DFT results

| Formula | System | Method | Result |
|---|---|---|---|
| zinc blende AlN with Ca on 12.5% of the cation sites and Sn on 12.5% of the cation sites | stress-free, one quasi-random Al36Ca6Sn6N48 cell | r2SCAN+rVV10 | effective number of nearest neighbors of Al 3.9; mean bond distance of Al to its bonded neighbours 1.907 Å; effective number of nearest neighbors of Sn 4.0; mean bond distance of Sn to its bonded neighbours 2.059 Å; effective number of nearest neighbors of Ca 4.0; mean bond distance of Ca to its bonded neighbours 2.250 Å |
| In-Y codoped zincblende AlN with 4.17% and 4.17% of the cations replaced, respectively | stress-free, Al44In2Y2N48 SQS supercell, one configuration | r2SCAN+rVV10 | effective number of nearest neighbors of Al 4.0; mean bond distance of Al to its bonded neighbours 1.898 Å; effective number of nearest neighbors of Y 4.0; mean bond distance of Y to its bonded neighbours 2.185 Å; effective number of nearest neighbors of In 4.0; mean bond distance of In to its bonded neighbours 2.113 Å |